{"compound": "N in-diffusion at the ferromagnetic Co(0001) surface", "system": "the most weakly bound atom of an adsorbed layer of 10.5 N atoms/nm² (5 per cell), with the others left on the surface, from its most stable site on the surface to that up to 2.15 Å deep", "method": "RPBE on rescaled rev-vdW-DF2 geometries", "remark": "not checked against measurements; a lower route may have been missed", "overall electronic energy barrier (w/o ZPVE) [eV]": 0.81}
{"compound": "β-Ga2O3(010) with 5.8 terminal (μ1) OH and 5.8 bridging OH per nm²", "system": "reaction O-H* + Sn(NMe2)4 → O-Sn(NMe2)3* + HNMe2 (first ligand exchange), 1.37 nm² cell", "method": "RPBE//r²SCAN+rVV10", "remark": "r2SCAN+rVV10 missed its lab check on barriers; a lower path may exist; the path ends above the lowest product, and the step's own rise may be far lower", "overall activation energy (maximum energy increase from any state to any later state, including desorption) [eV]": 1.20}
{"compound": "inward O diffusion at the ε-TaN(10-11) surface with N termination", "system": "the most weakly bound atom of an adsorbed layer of 4.8 O atoms/nm² (4 per cell), with the others left on the surface, from its most stable site on the surface to that up to 2.15 Å deep", "method": "RPBE on rescaled rev-vdW-DF2 geometries", "remark": "not checked against measurements; the saddle leads to a state with a displaced host atom; the saddle leads to a state with another adatom moved", "overall electronic energy barrier (w/o ZPVE) [eV]": 2.87}
{"compound": "outward migration of hydrogen at Ru(10-10)", "system": "the most weakly bound atom of an adsorbed layer of 10.1 H atoms/nm² (7 per cell), with the others left on the surface, from its most stable site up to 2.15 Å deep to that on the surface", "method": "rev-vdW-DF2", "remark": "not checked against measurements", "overall electronic energy barrier (w/o ZPVE) [eV]": 0.14, "zero-point vibrational energy (ZPVE) correction to the barrier height [eV]": 0.03, "frequency prefactor evaluated at 300 °C [s⁻¹]": 8.8e+12}
{"compound": "fluorine diffusion toward the stepped Rh(211) surface from below", "system": "1.4 F atoms/nm², from its most stable site up to 2.15 Å deep to that on the surface", "method": "RPBE on rescaled rev-vdW-DF2 geometries", "remark": "not checked against measurements; a host atom moved far off its site; the saddle leads to a state with a displaced host atom", "overall electronic energy barrier (w/o ZPVE) [eV]": 0.00}
{"compound": "outward diffusion of H at the Al-terminated NiAl(100) surface", "system": "1.5 H atoms/nm², from its most stable site 2.15 to 4.3 Å deep to that up to 2.15 Å deep", "method": "RPBE on rescaled rev-vdW-DF2 geometries", "remark": "not checked against measurements", "overall electronic energy barrier (w/o ZPVE) [eV]": 0.41}
{"compound": "α-cristobalite SiO2(101) with 4.9 single silanols per nm²", "system": "reaction Si-O-H* + Zr(NMe2)4 → Si-O-Zr(NMe2)3* + HNMe2 (next cycle's ligand exchange; following O-H* + SiCl4 → O-SiCl3* + HCl and then O-SiCl3* + H2O → O-SiCl2(OH)* + HCl and then O-SiCl2(OH)* + H2O → O-SiCl(OH)2* + HCl and then O-SiCl(OH)2* + H2O → O-Si(OH)3* + HCl; the grafted Si is bonded to one O of the surface), 1.63 nm² cell", "method": "HSE06-D3(BJ)//r²SCAN+rVV10", "remark": "r2SCAN+rVV10 missed its lab check on barriers; no saddle was found; the barrier from the intact adsorbed state is unknown", "overall activation energy (maximum energy increase from any state to any later state, including desorption) [eV]": 0.64}
{"compound": "outward diffusion of F at the Al/Ru-terminated RuAl(110) surface", "system": "the most weakly bound atom of an adsorbed layer of 5.3 F atoms/nm² (4 per cell), with the others left on the surface, from its most stable site up to 2.15 Å deep to that on the surface", "method": "RPBE on rescaled rev-vdW-DF2 geometries", "remark": "not checked against measurements", "overall electronic energy barrier (w/o ZPVE) [eV]": 0.01}
{"compound": "Ta(110) surface, no adsorbates or surface termination groups", "system": "reaction F* + SiF3* → SiF4 (ligand's removal by a reducing agent's fragment; following SiF4 → SiF3* + F*; the grafted Si is bonded to three Ta of the surface), 1.23 nm² cell", "method": "RPBE//r²SCAN+rVV10", "remark": "not checked against measurements; a higher saddle may lie on the way; other bonds change too", "overall activation energy, largest rise from any state to a later one, with desorption included [eV]": 0.99}
{"compound": "hydroxylated anatase TiO2(001) with 4.7 terminal OH/nm²", "system": "reaction O-H* + MoO2Cl2 → O-MoO2Cl* + HCl (first ligand exchange), 1.28 nm² cell", "method": "rev-vdW-DF2//r²SCAN+rVV10", "remark": "r2SCAN+rVV10 missed its lab check on barriers; a more strongly bound state lies off this path; the path ends above the lowest product, and the step's own rise may be far lower", "overall activation energy, largest rise from any state to a later one, with desorption included [eV]": 0.68}
{"compound": "H diffusion into the Pd(111) surface", "system": "the most weakly bound atom of an adsorbed layer of 15.1 H atoms/nm² (9 per cell), with the others left on the surface, from its most stable site on the surface to that up to 2.15 Å deep", "method": "RPBE on rescaled rev-vdW-DF2 geometries", "remark": "not checked against measurements", "overall electronic energy barrier (w/o ZPVE) [eV]": 0.38}
{"compound": "outward diffusion of H at the ferromagnetic Ni(100) surface", "system": "1.8 H atoms/nm², from its most stable site 2.15 to 4.3 Å deep to that up to 2.15 Å deep", "method": "BEEF-vdW on rescaled rev-vdW-DF2 geometries", "remark": "the same calculation in rev-vdW-DF2 missed its lab check", "overall electronic energy barrier (w/o ZPVE) [eV]": 0.42}
{"compound": "oxygen diffusion toward the stepped Ir(211) surface from below", "system": "the most weakly bound atom of an adsorbed layer of 5.5 O atoms/nm² (4 per cell), with the others left on the surface, from its most stable site 2.15 to 4.3 Å deep to that up to 2.15 Å deep", "method": "r²SCAN+rVV10 on rescaled rev-vdW-DF2 geometries", "remark": "not checked against measurements", "overall electronic energy barrier (w/o ZPVE) [eV]": 2.29}
{"compound": "inward diffusion of O at the W(100) surface", "system": "1.2 O atoms/nm², from its most stable site on the surface to that up to 2.15 Å deep", "method": "r²SCAN+rVV10 on rescaled rev-vdW-DF2 geometries", "remark": "the same calculation in rev-vdW-DF2 missed its lab check", "overall electronic energy barrier (w/o ZPVE) [eV]": 5.03}
{"compound": "MgCl2 surface with (10-14) orientation", "system": "ligand transfer Cl* + Hacnac → acnac* + HCl (acnac = 4-iminopent-2-en-2-olate), which hands acnac to a top Mg atom (originally bonded to 5 Cl), 1.56 nm² cell", "method": "ωB97M-V//r²SCAN+rVV10", "remark": "r2SCAN+rVV10 missed its lab check on barriers; the product has a lower form", "overall energy barrier, desorption included (largest energy rise from any state to any later state) [eV]": 2.13}
{"compound": "hydroxylated monoclinic HfO2(001), with 7.6 bridging OH per nm²", "system": "reaction O-H* + O-Ta(NMe2)4* → (O)2Ta(NMe2)3* + HNMe2 (later ligand exchange; following O-H* + Ta(NMe2)5 → O-Ta(NMe2)4* + HNMe2; the grafted Ta is bonded to two O and one OH of the surface), 1.06 nm² cell", "method": "r²SCAN+rVV10", "remark": "this method missed its lab check on barriers; a higher saddle may lie on the way; other bonds change too; the path ends above the lowest product, and the step's own rise may be far lower", "overall activation energy (maximum energy increase from any state to any later state, including desorption) [eV]": 0.90}